DFT results

When RuPt4Ni3 intermetallic in I4/mmm is calculated with r2SCAN+SOC, the density of states within about 0.2 eV of the Fermi energy is 1.226 states/eV per atom, the highest spin moment of any atom is 1.140 μ_B and the largest orbital moment magnitude on any atom is 0.062 μ_B.
When Ta4TiAl3 intermetallic in Fmmm (using the Zr4TiAl3 cell parameters) is calculated with GGA-PBEsol, the density of states within about 0.2 eV of the Fermi energy is 0.974 states/eV per atom.
We ran LDA on PtSn4 intermetallic in Ccce ([010]–[001] shear strain: +2.25%) and found that its density of states within about 0.2 eV of the Fermi energy is 0.327 states/eV per atom.
We ran SCAN on Sr2MgAg4Ga3 intermetallic in P-4m2 and found that its density of states within about 0.2 eV of the Fermi energy is 0.495 states/eV per atom.
We ran optPBE-vdW on Mg5Lu intermetallic in P4/mmm and found that its density of states within about 0.2 eV of the Fermi energy is 0.486 states/eV per atom.
We ran SCAN on CuPdCo2O4 (copper palladium cobalt oxide) in P2/m and found that its density of states within about 0.2 eV of the Fermi energy is 0.252 states/eV per atom.
We ran WC on CsCl-type CuTi and found that its density of states within about 0.2 eV of the Fermi energy is 0.865 states/eV per atom, its mean Fermi speed is 2.909 10⁵ m/s, its spin polarisation near the Fermi level is 1.53 % and its highest spin moment of any atom is 0.483 μ_B.
We ran LDA on PdPt2NiGe2 (palladium platinum nickel germanide) in P3m1 (under uniaxial strain of +1.5% in the [1-100] direction) and found that its density of states within about 0.2 eV of the Fermi energy is 0.392 states/eV per atom.